reaction Ru(MeCp)2* → Ru(MeCp)* + (MeCp)* on Ru(0001) precovered with 7.5 NH per nm², 1.59 nm² cell; r²SCAN+rVV10//rev-vdW-DF2 (remark: the same calculation in rev-vdW-DF2 missed its lab check on clean surfaces' barriers; the layer has a lower arrangement that the search missed; the clean surface was searched harder than the layer; DFT didn't follow the whole path; it binds differently on the clean surface; the clean surface's value is doubtful); TS energy shift, covered minus clean surface, gas-referenced: 1.08 eV
reaction RhCp(CO)2* + O* → RhCp(CO)* + CO2* on Rh(211) precovered with 7.9 O per nm², 1.78 nm² cell; RPBE//rev-vdW-DF2 (remark: the layer rearranges into a higher form than its reference, and a lower one may exist; the clean surface's value is doubtful; the barrier may be too low, as DFT didn't follow the whole path; the clean surface was searched harder than the layer; the clean surface's cell may differ in width); TS energy shift, covered minus clean surface, gas-referenced: 3.37 eV